Simulation summary

When the reaction O-[C6H15Si]* + Hf(NMe2)4 → O-Hf(NMe2)3* + [C6H15Si]NMe2 (Hf(NMe2)4 = tetrakis(dimethylamido)hafnium) at a full inhibitor layer of butyl(dimethylamino)dimethylsilane (bound by SiMe2(nBu)(NMe2) + H* → SiC6H15* + C2H7N; 2.1 per nm²), less one molecule per cell, on non-crystalline SiO2 with 4.1 surface OH groups per square nanometer (1.45 nm² cell, gas at 10 Pa) is calculated with transition-state theory on r²SCAN+rVV10 (remark: not checked against measurements; an unconfirmed saddle; one patch of a glass that a learned potential made; the slab has a lower form; with estimated vibrations), the log10 of the prefactor of the reaction from the adsorbed state in s⁻¹ (250 °C) is 9.9 and the log10 of the rate constant of the reaction from the adsorbed state in s⁻¹ (250 °C) is -8.8. When the reaction RhCl3* + Al* → RhCl2* + AlCl* on Rh(111) is calculated with harmonic transition-state theory on rev-vdW-DF2 (remark: this method missed its lab check on barriers; a lower minimum than the products' lies just after the saddle; no saddle, as the path falls straight to the products), the log10 of the backward rate constant in s⁻¹ (300 °C, per site at unit coverages) is 5.1.